ScHf2Zn9 in No. 12, (100) surface, film thickness 12.5 Å by r2SCAN+SOC -> calculated bandgap 0.00 eV
Mo2WNi3P3 in No. 38 by DFT (PBEsol) -> atomic volume 12.0 Å³ per atom